First-principles data

r²SCAN gives O on N's site next to Sc on Al's site in wurtzite AlN in P63mc (in its lowest form at each charge) (remark: not checked against measurements) a relaxation volume at charge +1, Fermi level at the top of the valence band of 5.7 Å³, a relaxation volume ΔV_rel of the +1 charge state, Fermi energy at the conduction band edge of 12.4 Å³, a dE_f/dε_∥ ((001) biaxial strain, tension positive, charge state +1, EF = E_VBM) of -71 meV/%, a dE_f/dε for uniaxial stress ∥ [100] (ε > 0 in tension, q = +1, EF = E_VBM, min. over orientations) of -36 meV/% and a max ∂E_form/∂ε for [100] uniaxial stress, tension positive, maximum taken over orientations, charge state q = +1, εF = VBM of -5 meV/%.